Computed values

antiferrodistortive SrTiO$_3$, F-for-O substitution, charge +1, on the O site with 2 Ti at 1.96 Å and 4 Sr at 2.67 to 2.85 Å, atom: Sr with 11 O at 2.66 to 2.86 Å and 1 F at 2.67 Å, 2.7 Å from the defect by PBEsol ΔSCF on r²SCAN geometries (remark: such values missed their lab check, which had only other elements) -> core-level Sr 3d binding-energy shift (relative to the perfect crystal) 0.11 eV